crystal; symmetry; system; theory; result
SrGa2Si2; P-3m1; -; GGA-PBEsol; formation energy per atom -0.24 eV atom⁻¹
TiSi4TaC6; P3m1, No. 156; point defect Ge_Si (site 1 of 4), 1 out of 16; GGA-PBEsol; near-Fermi-level density of states (DOS, window half-width ≈ 0.4 eV) 0.177 states/eV per atom